DFT results

We ran optB88-vdW//rev-vdW-DF2 on CH₂C(O)CHC(CH₂)O(ads) → CH₂C(O)CHC(CH)O(ads) + H(ads) on the Ru(0001) surface (remark: the same calculation in rev-vdW-DF2 missed its lab check) and found that its activation barrier relative to the adsorbed reactant is 1.09 eV.
When rocksalt-structured Al₀.₇₅Sc₀.₂₅N with substitutional Lu at a cation fraction of 4.17% (fully relaxed, single Al₃₄Sc₁₂Lu₂N₄₈ SQS) is calculated with r2SCAN meta-GGA (remark: the same calculation in r2SCAN+rVV10 missed its lab check), the E − E_wz is 216.8 meV per formula unit.
When the reaction H2Se(g) → SeH* + H* (dissociative adsorption) at two bonded surface atoms (bare Ge and bare Ge) on H-covered Ge(110) surface, apart from the reacting sites (surface cell area 1.36 nm²) is calculated with transition-state theory on HSE06-D3(BJ)//r²SCAN+rVV10 with a ωB97M-V cluster correction (remark: r2SCAN+rVV10 missed its lab check on barriers), the log10 of the number of barrier crossings per second per free site from the gas at 1 Torr, 300 °C is 4.3, the log10 of the number of barrier crossings per second per free site from the gas at 1 Torr, 400 °C is 4.0, the log10 of the number of barrier crossings per second per free site from the gas at 1 Torr, 500 °C is 3.7, the log10 of the rate constant in s⁻¹ from the adsorbed state at 300 °C is 8.8, the log10 of the rate constant in s⁻¹ from the adsorbed state at 400 °C is 9.3 and the log10 of the rate constant in s⁻¹ from the adsorbed state at 500 °C is 9.7.
We ran r²SCAN-D4//ωB97X-D3(BJ) on F⁺ fragment ion production via e⁻ + SOF₃ → SOF₂ + F⁺ + 2e⁻ in the gas phase (remark: not checked against measurements) and found that its reaction threshold energy from thermochemistry at 0 K is 18.85 eV.
When the band of the symmetric C-H stretch of CH3 bonded to N (mixed with the C-H stretch of CH3 bonded to N; 2 modes per cell) at the reacting site after the step N-H* + HfCp(NMe2)3 → N-Hf(C5H5)(NMe2)2* + HNMe2 on β-Si₃N₄(0001) with 6.0 NH₂/nm² and 6.0 NH/nm² (1.5 nm² supercell) is calculated with DFT (PBEsol) (remark: not checked against measurements; the product may have lower forms; rough, from few k-points), the absolute IR intensity A per cell (E ∥ surface, both directions summed) is 220 km/mol.
We ran RPBE on r²SCAN geometries on substitutional Cd solute on the W site at a coherent (112) twin boundary in W (Im-3m, #229) (remark: not checked against measurements) and found that its segregation energy at the site closest to the fault plane (negative = bound) is -0.143 eV and its ΔE_seg (most favorable site near the fault, negative = segregation favored) is -0.394 eV.
When the reaction O-H* + WF6 → O-WF5* + HF at a full inhibitor layer of (dimethylamino)trimethylsilane (bound by SiMe3(NMe2) + H* → SiC3H9* + C2H7N; 2.8 per nm²), less one molecule per cell, on amorphous SiO₂ surface bearing 4.1 OH groups per nm² (in-plane cell area 1.45 nm², pressure of the gas 10 Pa) is calculated with transition-state theory on rev-vdW-DF2//r²SCAN+rVV10 (remark: not checked against measurements; one patch of a glass that a learned potential made; the slab has a lower form; with estimated vibrations), the log10 of the net rate per site in s⁻¹ at 250 °C, for this reaction in the absence of competing ones is -8.0, the log10 of the net rate per site in s⁻¹ at 400 °C, for this reaction in the absence of competing ones is -6.2 and the log10 of the net rate per site in s⁻¹ at 550 °C, for this reaction in the absence of competing ones is -5.1.
We ran harmonic transition-state theory on optB88-vdW//rev-vdW-DF2 on NH₃* -> NH₂* + H* on IrSi(011) with Si termination, in the b < a < c setting (remark: the same calculation in rev-vdW-DF2 missed its lab check on barriers) and found that its decadic logarithm of the forward rate coefficient in s⁻¹ at 200 °C is 6.1, its decadic logarithm of the forward rate coefficient in s⁻¹ at 300 °C is 7.2, its decadic logarithm of the forward rate coefficient in s⁻¹ at 400 °C is 8.0, its log10(k_rev/s⁻¹) at 300 °C, per site at unit coverages is 5.5 and its common logarithm of the reaction probability per molecule striking the surface from the gas at 300 °C is 0.0.
We ran r²SCAN + Boltzmann transport with a constant mean free path on Pd5InSe (P4/mmm) (r2SCAN structure) (remark: this method missed its lab check) and found that its apparent carrier density 1/(e·abs(⟨R_H⟩)) at 295 K is 1.20 ×10²² cm⁻³ and its Hall mobility per nm of mean free path at 295 K is 2.73 cm²/(V s).
When substitutional B on the C site in 4H-SiC (4H polytype, charge 0, spin 1/2, on the quasi-cubic site of C, about C1 symmetry, nucleus: C with 4 Si at 1.89 to 1.91 Å, 3.06 Å from the atom with the most spin, mean of 2 alike) is calculated with DD-PBE0 on HSE06 geometries, the isotropic ¹³C hyperfine coupling constant is 14.4 MHz, the dipolar ¹³C hyperfine coupling constant T (A∥ = a_iso + 2T) is 10.7 MHz and the net unpaired spin inside the atomic Voronoi polyhedron is 0.097 electrons.
We ran PBE0-D3(BJ)//ωB97X-D3(BJ) on the gas-phase dissociative ionization e⁻ + MeNH2 → NHMe + H⁺ + 2 e⁻ (parent molecule: methylamine) and found that its reaction threshold energy from thermochemistry at 0 K is 17.68 eV.
We ran DD-r²SCAN on substitutional N on the O site in beta-Ga₂O₃ (C2/m, #12) (3-fold Ga-coordinated O site, mean distance 1.91 Å, total magnetic moment 1 μB for q = +4 and 0 μB for q = +3) (remark: it has rearranged away from the named sites; the same atoms are lower as another defect; one charge is never the lowest (negative U); the spin is unsure; such values missed their lab check) and found that its relaxation energy in charge state +4, from the equilibrium geometry of charge state +3 is 1.84 eV, its Huang–Rhys factor S for relaxation in charge state +4 from the geometry of charge state +3 is 50, its effective phonon energy ħΩ in charge state +4, along the +4/+3 configuration coordinate is 33 meV, its relaxation energy in charge state +3, from the equilibrium geometry of charge state +4 is 1.75 eV, its Huang–Rhys factor S for relaxation in charge state +3 from the geometry of charge state +4 is 43 and its effective phonon energy ħΩ in charge state +3, along the +4/+3 configuration coordinate is 37 meV.
We ran B3LYP-D4/C-PCM on the first transition state in the aqueous cleavage of the Si-H bond of SiH(GeH3)F-H (a cluster model of SiGe) by water (3 further explicit waters, in pure water, associative path; at this point: Si-O forms and 2 H transfers) and found that its internuclear distance of the scissile Si–H bond to the leaving group is 1.490 Å, its magnitude of the imaginary vibrational frequency is 340 cm^-1, its length of the forming Si–O bond is 1.884 Å and its attack angle relative to the bond to the leaving group is 90 deg.
We ran r²SCAN on r²SCAN+rVV10 geometries on a Ga atom (in C2H6Ga; bonded to 2 C, and to P of the surface) of reacted GaMe3 (split into C2H6Ga (on P) and CH3 (on In)) on clean (110)-oriented InP surface (at a coverage of 0.68/nm²) (remark: other products may be lower) and found that its Bader effective charge of gallium in the ground state is 1.11 e, its Bader charge of Ga with the core hole (hole charge included) is 1.22 e and its number of electrons gained by the adsorbate on core-hole formation from Bader analysis, which overestimates the charge transfer is 0.53.
When the K–Mo pair (neutral atoms, isolated) (collision: head-on, energy: CM frame, electronic state: lowest found) is calculated with scalar-relativistic MP2 (remark: not checked against measurements), the apsis of the collision at 10 eV is 1.647 Å, the apsis of the collision at 30 eV is 1.355 Å, the apsis of the collision at 100 eV is 1.052 Å, the apsis of the collision at 300 eV is 0.810 Å, the apsis of the collision at 1000 eV is 0.565 Å and the apsis of the collision at 3000 eV is 0.3862 Å.
We ran scalar-relativistic LDA on the Nb–Bi pair (neutral atoms, isolated) (CM-frame energies, classical scattering off the repulsive wall of the lowest electronic state found) (remark: not checked against measurements) and found that its transport cross section at 100 eV is 5.80 Å², its transport cross section at 300 eV is 3.70 Å², its transport cross section at 1000 eV is 2.10 Å² and its transport cross section at 3000 eV is 1.17 Å².
When polar o-ZrO₂ with 6.25% of the cations replaced by Gd and 1.56% of the O sites left vacant as compensation ((111) epitaxial film, -2% biaxial strain, alloy modeled by one Zr₃₀Gd₂O₆₃ SQS) is calculated with r²SCAN+rVV10 (remark: the polar phase is strongly distorted), the mean Bader net atomic charge on gadolinium is 2.22 e, the mean Bader net atomic charge on zirconium is 2.69 e and the mean Bader net atomic charge on oxygen is -1.35 e.
When substitutional Ag on the Mo site in MoN (Pnma, #62) is calculated with r2SCAN meta-GGA (remark: not checked against measurements; the perfect host can distort, which makes this less sure), the solution energy of Ag relative to bulk Ag and bulk Mo is 3.74 eV.
We ran r²SCAN+rVV10 on the reaction BuCCH → C6H9* + H* (by C-H scission; BuCCH = 1-hexyne) on bare Cu(111) (0.88 nm² cell) (remark: not checked against measurements) and found that its reaction energy to the adsorbed products, relative to the separated reactants is -1.56 eV.
We ran r²SCAN+rVV10 on a free-standing (011) film of 12 cation layers cut from polar orthorhombic (Pca21) ZrO2 (polar axis c, with 1 × (OH⁻ added on the positive face and H⁺ added on the negative face) per 38 Å² cell) (remark: not checked against measurements) and found that its mean Bader charge of the cations in cation layer 7 from the face the polarization points toward is 2.68 e, its mean Bader charge of the cations in cation layer 8 from the face the polarization points toward is 2.68 e, its mean Bader charge of the cations in cation layer 9 from the face the polarization points toward is 2.68 e, its mean Bader charge of the cations in cation layer 10 from the face the polarization points toward is 2.68 e, its mean Bader charge of the cations in cation layer 11 from the face the polarization points toward is 2.69 e and its mean Bader charge of the cations in cation layer 12 from the face the polarization points toward is 2.62 e.
When the reaction Hf(OtBu)4 → Hf(OtBu)3* + OtBu* (Hf(OtBu)4 = tetrakis(tert-butoxo)hafnium) on amorphous Al2O3 with 7.2 OH per nm² (2.22 nm² cell, gas at 10 Pa) is calculated with transition-state theory on optB88-vdW//r²SCAN+rVV10 (remark: r2SCAN+rVV10 missed its lab check on sticking probabilities; includes a surface proton's move; one patch of a glass that a learned potential made; other bonds change too; the product can fall back, so it assumes a further step that takes 1 s; the saddle may be that of another motion; the slab has a lower form; with estimated vibrations), the log10 of the net rate per site in s⁻¹ at 150 °C, for this reaction in the absence of competing ones is 0.1, the log10 of the net rate per site in s⁻¹ at 250 °C, for this reaction in the absence of competing ones is 0.1, the log10 of the net rate per site in s⁻¹ at 350 °C, for this reaction in the absence of competing ones is -2.7 and the log10 of the net rate per site in s⁻¹ at 450 °C, for this reaction in the absence of competing ones is -5.1.
When In interstitial in a-Ta₃₆Si₁₄N₅₀ (starting positions at the largest voids, after relaxation, mean over sites) is calculated with PBEsol on r²SCAN geometries (remark: not checked against measurements; a learned potential made the glass; the glass settled further at some sites), the formation energy with μ_In = E(bulk In) is 1.18 eV.
We ran r²SCAN+rVV10//rev-vdW-DF2 on MoF₆ adsorbed on the (110) facet of tetragonal-phase MoSi₂ terminated by molybdenum and silicon (remark: the same calculation in rev-vdW-DF2 missed its lab check on binding energies) and found that its harmonic ΔG_ads at 200 °C, 10 Pa is -1.41 eV, its harmonic ΔG_ads at 300 °C, 10 Pa is -1.18 eV and its harmonic ΔG_ads at 400 °C, 10 Pa is -0.95 eV.
We ran PBEsol at r²SCAN's lattice on substitutional F on the O site in HfSiO₄ (I4₁/amd, #141) (Cs-symmetric defect, net charge +1) and found that its F–Si bond length at the defect is 1.687 Å.
We ran HSE06 on r²SCAN geometries on InP (F-43m) with C on 3.12% of the P sites (6.1×10²⁰ cm⁻³) (periodic array of neutral dopants, at the undoped r2SCAN+rVV10 lattice, no spin-orbit coupling) (remark: not checked against measurements) and found that its dopant-induced VB edge shift (host-core reference) is 0.065 eV, its VBM spectral weight is 99 %, its C-projected weight of the valence-band edge is 2.6 %, its doping-induced conduction band edge shift (aligned at the host cores) is -0.059 eV, its spectral weight retained by the conduction band edge is 97 % and its C character at the bottom of the conduction band is 2.4 %.
When the unimolecular decomposition ZnBrI⁻ → Br⁻ + ZnI in vacuum is calculated with ωB97M-V//ωB97X-D3(BJ) (remark: not checked against measurements), the D(0 K) is 1.78 eV.
We ran r²SCAN+rVV10 on the reaction Si2H5* → SiH(SiH3)* + H* (decomposition of an adsorbed fragment; the group's H moves to a surface Si atom that is two bonds from its site, and its Si atom bonds to a surface Si atom that is two bonds from its site) at the two atoms of one dimer (Si-Si2H5 and Si-H) on otherwise clean Si(001)-(2×1) surface (surface cell area 2.36 nm²) (remark: a bare dimer is flat rather than buckled in some state; other bonds change too) and found that its H-Si bond length of the newly formed bond in the product is 1.49 Å and its d(Si-Si) of the new bond, product is 2.42 Å.
When the reaction Co(tmeda)Cl2* + SiI3* → Co(tmeda)Cl* + SiClI3* on Co/Si-terminated CoSi(100) (tmeda: tetramethylethylenediamine) is calculated with harmonic transition-state theory on optB88-vdW//rev-vdW-DF2 (remark: the same calculation in rev-vdW-DF2 missed its lab check on barriers; close to its periodic image, so may depend on the cell's size; the barrier may be too low, as DFT didn't follow the whole path; the barrier may be far too high, as the path may not begin at the reactant's lowest pose), the log10 of the forward rate constant in site⁻¹ s⁻¹ at 200 °C and unit coverages is -4.1, the log10 of the forward rate constant in site⁻¹ s⁻¹ at 300 °C and unit coverages is -0.9 and the log10 of the forward rate constant in site⁻¹ s⁻¹ at 400 °C and unit coverages is 1.3.
When the aqueous equilibrium [Ga(NO3)(H2O)5]²⁺ ⇌ [Ga(NO3)(OH)(H2O)4]⁺ + H⁺ (ligand, in any protonation state: nitrate) is calculated with PBE0-D3(BJ)/SMD//B3LYP-D4 with 12 explicit outer waters (remark: the same calculation in ωB97M-V/SMD missed its lab check; the method's mean absolute error on like measurements is 2.2 log units), the acid dissociation constant (pKa) at 25 °C is 2.7.
When the gas-phase reaction of Rh(CH₂CHCH₂)₃ with (CH₃)₃CNH₂ to form Rh((CH₃)₃CNH)(CH₂CHCH₂)₂ by proton transfer and CH₃CHCH₂ elimination is calculated with ωB97X-D3(BJ), the length of the newly formed Rh–N bond in the first product is 1.97 Å, the Mayer's bond order for the new rhodium-nitrogen bond in the first-listed product is 0.75, the first product's Hirshfeld charge on rhodium is 0.40 e, the r_H–C (new bond in product 2) is 1.10 Å and the Mayer bond order of the second product's new hydrogen–carbon bond is 0.96.
When the reaction Mo(MeCp)(CO)2(NO) → O* + C8H7MoNO2* (Mo(MeCp)(CO)2(NO) = dicarbonyl(methylcyclopentadienyl)(nitrosyl)molybdenum) at a full inhibitor layer of acetylacetone (enol) (bound by Hacac → C5H7O2* + ½ H2; 3.4 per nm²) on bare TiN(100) (1.78 nm² cell, gas at 10 Pa) is calculated with transition-state theory on r²SCAN+rVV10 (remark: not checked against measurements; a product has no bond to the surface, and might desorb; its electronic state is in doubt; with estimated vibrations), the log10 of the net rate per site in s⁻¹ at 150 °C, for this reaction in the absence of competing ones is -18.5, the log10 of the net rate per site in s⁻¹ at 250 °C, for this reaction in the absence of competing ones is -15.7 and the log10 of the net rate per site in s⁻¹ at 350 °C, for this reaction in the absence of competing ones is -13.7.
We ran scalar-relativistic LDA on the N–S pair (neutral atoms, isolated) (most stable electronic state found, E = 0 for the dissociated atoms) (remark: not checked against measurements) and found that its interaction energy at a separation of 0.35 Å is 780.5 eV, its interaction energy at a separation of 0.4 Å is 552.9 eV, its interaction energy at a separation of 0.45 Å is 404.0 eV, its interaction energy at a separation of 0.5 Å is 304.0 eV, its interaction energy at a separation of 0.6 Å is 185.4 eV and its interaction energy at a separation of 0.7 Å is 115.2 eV.